DFT results

We ran DFT-r2SCAN on a neutral Al vacancy in B2 RhAl (Pm-3m) (Al-rich) and found that its formation energy before relaxation is 2.28 eV and its change in net magnetic moment is 0.0 Bohr magnetons.
When the (100) face of O3RuSr (C2/m) (terminated by O over Sr) is calculated with DFT-r2SCAN, the mean tensile surface stress (τ11 + τ22)/2 is -0.1 N/m.